Cr2MoO9 in Cmmm / PBEsol / calculated band gap 0.00 eV
TiS, (10-10) film, about 8 Å thick, with Te for the outermost S / r2SCAN / workfunction 4.02 eV
copper thiochromite (CuCr2S4) in I41/amd, neutral v_Cu, supercell size: 28 atoms / PBE / density of states within about 0.4 eV of the Fermi energy 0.450 states/eV per atom / spin polarisation of the electronic states near the Fermi level 79.92 % / M_tot per cell 19.18 μB / largest local spin magnetic moment μ_spin 2.467 μB
WC-type tantalum monocarbide (11-20) in P-6m2, 7.6 Å thick / PBEsol / mean nearest-neighbour distance 2.136 Å / film thickness (nucleus to nucleus) 5.809 Å / separation of the closest pair of atoms 2.035 Å
germanium (Ge) in P-3m1, Al_Ge, 1-in-36 replacement / LAK / calculated max. energy gap near EF 0.349 eV / calculated E_LUMO − E_HOMO 0.000 eV
ordered MoS0.25Se1.75 in P3m1, neutral v_Mo (site 1 of 4), 36-atom supercell, referenced to the pure elements / PET-OMat-S+D3(BJ) (machine-learned potential) / defect formation energy 5.21 eV
barium aluminum niobate (Ba2AlNbO6) in P4/mmm, neutral v_O (next to 2 Nb), supercell size: 30 atoms / PBE (remark: doubtful: the moment doesn't fit the electron count, so bands are partly filled on this k-mesh) / M_tot per cell 1.25 μB / largest local spin magnetic moment μ_spin 0.096 μB
Ti2ZnSi in Pmmm, (110) surface, 6.7 Å film / PBEsol / surface energy γ 1.89 J m⁻²
RuLiN in P63mc, biaxially strained by +1.6% in the ordered crystal's own (0001) plane / PBEsol / lattice parameter a 3.212 Å / length of lattice vector c 8.441 Å
pyrite-type CdSe2, neutral O_i, 24-atom simulation cell, Se-rich chemical potentials / SevenNet-l3i5 (machine-learned potential) / defect formation energy -0.45 eV
TiGeSi (001) in P2/c, 6.1 Å thick / PBE / density of states within about 0.2 eV of the Fermi energy 0.711 states/eV per atom
copper (Cu), (111) surface, 10.3 Å thick / PBEsol / mean nearest-neighbour distance 2.513 Å / film thickness (nucleus to nucleus) 8.200 Å / separation of the closest pair of atoms 2.512 Å
Sn2GeSe6 in C2/m, sheet, 2 layers / PBE+D3(BJ) / E_vac − E_VBM 5.73 eV
In in I4/mmm, (001) surface, 18.3 Å film / PBEsol (remark: doubtful) / density of states within about 0.2 eV of the Fermi energy 0.583 states/eV per atom
α-quartz silicon dioxide (0001), 7.3 Å thick / HSE06@PBE / electron affinity (EA) 4.34 eV; vs experiment: SiO2 (phase not stated): electron affinity 0.9 eV
Al2GaAs3 in P3m1, Mg_Ga, 1-in-4 replacement / PBEsol+D3(BJ) / calculated max. energy gap near EF 1.112 eV / calculated E_LUMO − E_HOMO 0.000 eV
MoSeS, sheet / LDA / E_vac − E_VBM 5.81 eV
GST-225 (Ge2Sb2Te5) in Cm / PET-OMat-S (machine-learned potential) / ΔEf -0.08 eV/atom; vs experiment: Ge2Sb2Te5 (layered tetradymite-like, P-3m1): formation enthalpy -0.1107 eV/atom (298 K, silver-saturated, extrapolated from 455-505 K, EMF of galvanic cells)
ordered Sb2Se1.25S1.75 in Pm / PBE+D3(BJ) / volume per atom 24.7 Å³ per atom
ZnMnS2 in Cm, neutral Zn_Mn, 32-atom supercell, referenced to the pure elements / PBE / defect formation energy -0.31 eV
PbSi4CGe4 in Imm2 / PBE (remark: doubtful) / density of states within about 0.4 eV of the Fermi energy 0.154 states/eV per atom
NiIrSi2 (010) in Pmc21, 17.9 Å thick / LDA / density of states within about 0.2 eV of the Fermi energy 0.318 states/eV per atom
lithium zirconium nitride (Li2ZrN2) in P-3m1, (10-11) surface, 7.5 Å thick / PBEsol / surface energy γ 2.14 J m⁻²
C11b niobium disilicide, Re_Nb, 1-in-9 replacement / PBEsol / lattice parameter a 3.247 Å / length of lattice vector c 8.111 Å / doped-site bond distance d_avg, averaged over the 10 nearest neighbours 2.650 Å / change in average atomic volume -1.492 %